Formula; Space group; Case; Method; Energy of substitution [eV]
ScInN2; Pmn21; C substituting for N (next to 1 In and 3 Sc), 1 in 16; SevenNet-0 (machine-learned potential); 3.39